Computed values

A surface Mo atom (bonded to 10 Mo, and to C of the adsorbate; level with the adsorbate-free surface's top heavy atom) beside intact adsorbed Pt(MeCp)Me3 on bare Mo(110) (coverage 0.89 per nm²) was studied in RPBE ΔSCF on r²SCAN+rVV10 geometries (remark: its lab check passed, but had no case like this; partly dissociated, with a bond stretched by over 18%), where its binding energy of the Mo 3d5/2 photoemission line (zero at the Fermi level, calibrated using one measured line) equals 227.72 eV and its Mo 3d5/2 binding energy shift relative to the substrate peak equals -0.18 eV.